DFT results

monoclinic hafnium(IV) oxide, Mo_Hf, defects of charge +2 at 1×10²⁰ cm⁻³, no scattering by free electrons or holes, mean over crystal directions | HSE06 (partly with r²SCAN force constants) + T-matrix and Boltzmann transport (remark: the same calculation in r2SCAN missed its lab check on dopants that give free carriers; the defect's scattering is probably a little low; the host's anharmonic force constants fit less well than usual) | phononic thermal conductivity k_ph at 200 K: 17.5 W/(m K) | phononic thermal conductivity k_ph at 400 K: 8.68 W/(m K) | phononic thermal conductivity k_ph at 600 K: 5.99 W/(m K)
hexagonal lanthanum sesquioxide, C_La, charge +3, spin 1, about C1 symmetry, nucleus: La with 7 O at 2.32 to 2.70 Å, 2.7 Å from the atom with the most spin | r²SCAN on HSE06 geometries (remark: a lower, rearranged state exists; not fully relaxed; the isotropic part lacks core polarization) | isotropic hyperfine constant a_iso of ¹³⁹La: -2.52 MHz | anisotropic ¹³⁹La hyperfine coupling constant b (A∥ = a + 2b): 14.8 MHz
amorphous InGaZnO4, O atom (bonded to 1 In, 1 Ga and 2 Zn at 1.99 to 2.23 Å), defect-free, quenched sample 7 | r²SCAN with semicore states (remark: such values missed their lab check; a learned potential made the glass) | C_Q(¹⁷O): 1.64 MHz
aqueous oxidation of the Si-Si bond of SiH(OH)-SiH2 in the ring SiH(OH)(SiH2)4 (a cluster model of amorphous silicon) by H2O2, with 3 extra water molecules treated explicitly, 1 mol L⁻¹ etchant, oxidation via a multistep mechanism | PBE0-D3(BJ)/SMD//B3LYP-D4 (remark: this method missed its lab check) | reactant-complex free energy at 25 °C, referenced to the free reactants: 18.6 kJ mol⁻¹ | free energy of activation from the separated reactants to the first transition state at 25 °C (Si–O bond formation with 3 hydrogen transfers): 69.7 kJ mol⁻¹ | Gibbs free energy change for forming the intermediate adduct from the separated reactants at 25 °C: 65.1 kJ mol⁻¹ | Gibbs free energy of TS2 (Si–O formation, Si–Si and O–O cleavage, H transfer) relative to the separated reactants at 25 °C: 72.4 kJ mol⁻¹ | Gibbs energy ΔG of the post-reactive complex relative to the reactants at infinite separation (25 °C): -489.7 kJ mol⁻¹